First-principles data

Sm2Rh15 [R-3m] / GGA-PBE / enthalpy of formation -0.20 eV/atom
Mg2OsH6 [Fm-3m] / r²SCAN / magnetization M 0.00 μB/atom
RbIn2SbO6 [P1] / r²SCAN / cell volume per atom 18.2 Å^3/atom
MoFeSi [Pnma] / r²SCAN / cell volume per atom 13.1 Å^3/atom
Cd2AsBr [P-4m2] / r²SCAN / enthalpy of formation -0.49 eV/atom
Li4SiBr8 [P-42m] / r²SCAN / calculated band gap Eg 3.94 eV
CoFeS4 [P2_1/c] / r²SCAN+rVV10 / enthalpy of formation -0.52 eV/atom
PdTlPb6 [I4/m] / r²SCAN / magnetization M 0.00 μB/atom
Cu3Au2O6 [C2] / r²SCAN / largest altermagnetic splitting between spin-up and spin-down bands 0.29 eV / mean altermagnetic band splitting 0.050 eV / energy of the lowest non-altermagnetic order relative to the lowest altermagnetic order 0.5 meV per magnetic atom
CsFeO2 [I-42d] / PBE+U / cell volume per atom 19.1 Å^3/atom
TlAgSe [Pnma] / r²SCAN+rVV10 / K0 52 GPa
LiMo3C2O2 [P6_3/mmc] / r²SCAN / K0 239 GPa
Ag3I2Br [Immm] / r²SCAN+rVV10 / enthalpy of formation -0.31 eV/atom
K2CuCl3F [Amm2] / r²SCAN+rVV10 / cell volume per atom 24.5 Å^3/atom
Tl2AgAsS4 [I-42m] / HSE / calculated lowest direct bandgap 1.63 eV
bismuth triiodide [P4_2/m] / GGA-PBE / magnetization M 0.00 μB/atom